First-principles data

- rutile VO2 in P42/mnm: PBEsol magnetization M 0.3 μB per atom
- VCrS4 in I-4, 1 + 1 superlattice: TPSS magnetization M 0.5 μB per atom
- TiWCo$_4$ in F-43m: PBEsol magnetization M 0.1 μB per atom
- CoO$_2$, nanosheet: PBE+D3(BJ) magnetization M 0.3 μB per atom
- CoNiCu$_2$Al$_4$ in P4/mmm, 1/1 superlattice: PW91 magnetization M 0.1 μB per atom
- Co in Fm-3m: LDA (VWN) magnetization M 1.6 μB per atom; vs lab value: saturation moment per atom = 1.7 μB (close-packed cubic)
- FeCuNi$_2$ in P2/m: LAK magnetization M 1.1 μB per atom
- Pb$_2$FeSe$_2$Te in P3m1: PBE magnetization M 0.6 μB per atom